{"compound": "Hf", "space_group": "P63/mmc, #194", "system": "shear plane (0001), shear direction [1-100], remaining stresses zero", "method": "r2SCAN", "τ_true at shear strain γ = 1.4% [GPa]": 0.87, "τ_true at shear strain γ = 3.5% [GPa]": 2.16, "τ_true at shear strain γ = 7% [GPa]": 4.12, "τ_true at shear strain γ = 10.5% [GPa]": 5.62, "τ_true at shear strain γ = 12.2% [GPa]": 6.11, "τ_true at shear strain γ = 14% [GPa]": 6.43}
{"compound": "intermetallic Ni2Al3", "space_group": "P-3m1, #164", "system": "D5_13, shear on the (0001) plane in the [-12-10] direction, remaining stresses relaxed to zero", "method": "PBEsol", "remark": "the indices depend on the axes' setting, which may be turned 180° about c from the usual one", "τ_true at shear strain γ = 1.4% [GPa]": 1.35, "τ_true at shear strain γ = 3.5% [GPa]": 3.34, "τ_true at shear strain γ = 7% [GPa]": 6.52, "τ_true at shear strain γ = 10.5% [GPa]": 9.54, "τ_true at shear strain γ = 14% [GPa]": 12.2, "τ_true at shear strain γ = 17.5% [GPa]": 14.0}
{"compound": "Sn", "space_group": "I41/amd, #141", "system": "β-Sn structure, shear on the (010) plane in the [001] direction, all other stress components relaxed", "method": "RPBE", "remark": "so low a stress is rough, and there may be a later peak; past the peak, where the crystal may have given way", "τ_true at shear strain γ = 4.8% [GPa]": 0.53}
{"compound": "beryllium oxide (BeO)", "space_group": "P63mc, #186", "system": "B4 structure, fully relaxed (pure) shear in the (0001)[1-100] system", "method": "r2SCAN", "τ_true at shear strain γ = 21% [GPa]": 24.3, "τ_true at shear strain γ = 24.5% [GPa]": 26.3, "τ_true at shear strain γ = 28% [GPa]": 27.5, "τ_true at shear strain γ = 31.5% [GPa]": 26.9}
{"compound": "hafnium oxide (HfO2)", "space_group": "Pca21, #29", "system": "polar orthorhombic, axes b < c < a, shear on the (001) plane along [010], other stress components relaxed", "method": "RPBE", "τ_true at shear strain γ = 1.4% [GPa]": 1.17, "τ_true at shear strain γ = 3.5% [GPa]": 2.90, "τ_true at shear strain γ = 7% [GPa]": 5.62, "τ_true at shear strain γ = 8.8% [GPa]": 6.78, "τ_true at shear strain γ = 9.6% [GPa]": 7.25, "τ_true at shear strain γ = 10.1% [GPa]": 7.41}
{"compound": "hafnium silicide (HfSi2)", "space_group": "Cmcm, #63", "system": "C49 structure, axes c < a < b, in shear on (010) along [001], other stresses relaxed", "method": "r2SCAN", "τ_true at shear strain γ = 19.2% [GPa]": 15.3, "τ_true at shear strain γ = 21% [GPa]": 14.5}
{"compound": "molybdenum silicide (Mo3Si)", "space_group": "Pm-3n, #223", "system": "Cr3Si-type crystal, [100] shear loading on (011), cell otherwise free to relax", "method": "r2SCAN", "remark": "past the first instability in r2SCAN", "τ_true at shear strain γ = 28% [GPa]": 24.1, "τ_true at shear strain γ = 29.7% [GPa]": 24.2, "τ_true at shear strain γ = 31.5% [GPa]": 24.1, "τ_true at shear strain γ = 35% [GPa]": 23.0}
{"compound": "MoS2", "space_group": "P63/mmc", "system": "2H polytype, in shear on (0001) along [2-1-10], other stresses relaxed", "method": "rev-vdW-DF2", "τ_true at shear strain γ = 8.8% [GPa]": 0.63, "τ_true at shear strain γ = 10.5% [GPa]": 0.52}
{"compound": "aluminum nitride (AlN)", "space_group": "P63mc, #186", "system": "ordered C-for-Al substitution (1 per 8 Al sites), wurtzite structure, neutral Al7CN8 supercell, space group Cm, sheared on (10-10) along [-12-10], all other stress components relaxed", "method": "r2SCAN", "remark": "the cell distorts with no load, and only one orientation of that was followed", "τ_true at shear strain γ = 1.4% [GPa]": 1.48, "τ_true at shear strain γ = 3.5% [GPa]": 3.67, "τ_true at shear strain γ = 7% [GPa]": 7.09, "τ_true at shear strain γ = 10.5% [GPa]": 10.1, "τ_true at shear strain γ = 14% [GPa]": 12.5, "τ_true at shear strain γ = 17.5% [GPa]": 14.0}
{"compound": "barium fluoride (BaF2)", "space_group": "Fm-3m, #225", "system": "C1 fluorite lattice, fully relaxed shear along [11-2] on the (111) plane", "method": "RPBE", "remark": "past the first instability in r2SCAN", "τ_true at shear strain γ = 28% [GPa]": 4.82, "τ_true at shear strain γ = 28.9% [GPa]": 4.76, "τ_true at shear strain γ = 29.8% [GPa]": 4.55, "τ_true at shear strain γ = 31.5% [GPa]": 3.99}
{"compound": "Zr", "space_group": "P63/mmc, #194", "system": "shear plane (10-10), shear direction [-12-10], remaining stresses zero", "method": "PBEsol", "τ_true at shear strain γ = 1.4% [GPa]": 0.51, "τ_true at shear strain γ = 3.5% [GPa]": 1.24, "τ_true at shear strain γ = 5.2% [GPa]": 1.73, "τ_true at shear strain γ = 6.1% [GPa]": 1.87, "τ_true at shear strain γ = 7% [GPa]": 1.92, "τ_true at shear strain γ = 7.4% [GPa]": 1.89}
{"compound": "indium nitride (InN)", "space_group": "P63mc, #186", "system": "B4 structure, fully relaxed (pure) shear in the (0001)[2-1-10] system", "method": "PBEsol", "τ_true at shear strain γ = 21% [GPa]": 8.02, "τ_true at shear strain γ = 24.5% [GPa]": 8.50, "τ_true at shear strain γ = 26.6% [GPa]": 8.57, "τ_true at shear strain γ = 28% [GPa]": 8.56, "τ_true at shear strain γ = 29.8% [GPa]": 8.38, "τ_true at shear strain γ = 31.5% [GPa]": 8.02}
{"compound": "Ni", "space_group": "Fm-3m, #225", "system": "shear plane (111), shear direction [1-10], remaining stresses zero", "method": "RPBE", "τ_true at shear strain γ = 15.8% [GPa]": 5.66, "τ_true at shear strain γ = 17.5% [GPa]": 5.26}
{"compound": "intermetallic TaAl3", "space_group": "I4/mmm, #139", "system": "D0₂₂, (110)[1-11] shear, other stress components relaxed", "method": "PBEsol", "τ_true at shear strain γ = 1.4% [GPa]": 1.38, "τ_true at shear strain γ = 3.5% [GPa]": 3.43, "τ_true at shear strain γ = 7% [GPa]": 6.68, "τ_true at shear strain γ = 10.5% [GPa]": 9.54, "τ_true at shear strain γ = 14% [GPa]": 11.7, "τ_true at shear strain γ = 17.5% [GPa]": 13.1}